tetragonal Y<sub>4</sub>ScRh<sub>5</sub> (001) [P4/mmm, tetragonal], outermost layer a half-occupied layer of Y, subsurface Rh, Y, Rh, Y, Rh and Sc by DFT-r2SCAN → work function 2.27 eV